DFT results

Compound & Theory & Remark & ΔE$_{sub}$ of Bi relative to the most stable Bi state there [eV] & ΔE(Bi_Cu–V_Cu) vs. the lowest-energy Bi configuration there [eV] & Interstitial or interstitialcy Bi defect energy, with the most stable Bi state there as zero [eV] \\
\hline
Bi diffusion in the Σ9 symmetric tilt grain boundary of fcc Cu with (221) boundary plane and [1$\bar{1}$0] tilt axis & r²SCAN & this method missed its lab check & 0.49 & 0.00 & 1.14 \\